Simulation summary

formula  case  functional  remark  result
oxygen-vacancy–hydrogen complex near the interface of an amorphous HfO$_{2}$ film on amorphous In$_{2}$O$_{3}$  0.0 Å from interface 1 on the amorphous HfO$_{2}$ side  TASK  one site in one model; the glass itself may hold the carrier; the passivant doesn't stay bonded at the defect; includes a wider rearrangement of the stack; its depth differs with its charge; the same calculation in HSE06 missed its lab check  +3/+1 trap level above the valence band edge of amorphous In$_{2}$O$_{3}$ 2.01 eV
Si(100)-(2×1) with two Cl atoms per dimer, one at each end  C atom (in CH3AlCl; bonded to 3 H and Al) of reacted AlMe2Cl (split into CH3AlCl2 (with Cl from the slab, with no bond to the surface) and CH3 (on Si)), surface concentration Γ = 0.85 nm⁻²  PBEsol ΔSCF on r2SCAN+rVV10 geometries  not checked against measurements; other products may be lower  C 1s core-electron binding energy shift (ΔCEBE) relative to C attached to 3 H and Al in an isolated (CH3)2AlCl molecule -0.90 eV
bare Mo(110)  reaction MoCl5 → MoCl4* + Cl* at a full inhibitor layer of 1-hexyne (bound by BuCCH → C6H9* + ½ H2; 5.9 per nm²), 1.54 nm² cell, gas at 10 Pa  transition-state theory on r2SCAN+rVV10  not checked against measurements; a structure isn't fully relaxed; from a constrained structure, not a true saddle; the top may be a constrained point on the way into the layer; with estimated vibrations  log10 of the reaction probability per impingement at T = 400 °C -21.2
bond-breaking step that turns adsorbed CH$_{2}$CNH into adsorbed CH$_{2}$CN plus hydrogen adatom on Ni/Si-terminated NiSi(111)  -  rev-vdW-DF2  the surface itself rearranges  N-H separation at the saddle point for the dissociating bond 1.50 Å; abs(ν$_{imag}$) at the TS, rigid slab 1144 cm-1; q$_{ads}$(TS), net Bader charge -1.99 e; ZPE correction to the forward barrier -0.18 eV